DFT results

ordered Cd0.75Zn0.25S [P63mc, no. 186] was studied in r2SCAN+rVV10, where its shear modulus of elasticity equals 19 GPa and its Young's modulus E equals 52 GPa. Within r2SCAN, the (001) surface plane of Tc2GaAlSi2 [P4mm, no. 99] (remark: may be polar) is found to have a surface energy γ of 1.76 J/m². ZnGa2SiSb4 [I-42m, no. 121] (carriers: both) was studied in full matrix elements in PBEsol, on HSE06's bands, where its full-matrix-element hole mobility equals 1300 cm² V⁻¹ s⁻¹. TlBi2 [P6/mmm, no. 191] was studied in optB86b-vdW, where its volume equals 31.5 Å³/atom. Within r2SCAN, for the best-conducting or the mean polarisation, Na4Li7MgSn4 [P-43m, no. 215] is found to have an energy of the lowest-lying plasmon mode for the most conducting or the mean polarization of 1.65 eV. BaBi3O4SeI [Pmn21, no. 31] was studied in Meep, on r2SCAN with the gap of HSE06, where its wire grid polariser extinction ratio (ER) at 248 nm equals 40.0 dB and its transmittance of the wire-grid polarizer at 248 nm equals 43 %. ScV3B8 [P6/mmm, no. 191] was studied in r2SCAN, where its heat of formation equals -0.83 eV atom⁻¹. Ca3GaO [Pm-3m] was studied in r2SCAN, where its heat of formation equals -1.52 eV atom⁻¹. Within r2SCAN, the (110) surface plane of Ga4SiS4 [I-4, no. 82] is found to have a surface energy γ of 0.53 J/m². Na6Cu3Ti2GeO12 [P-1, no. 2] was studied in r2SCAN+U (remark: without LO-TO splitting), where its top zone-centre optical mode equals 697 cm^-1. Within r2SCAN, V3O4 [Fd-3m] is found to have a volume of 10.7 Å³/atom. Within HSE06, K2S2O6 [P321, no. 150] is found to have a theoretical E_g^dir of 7.04 eV.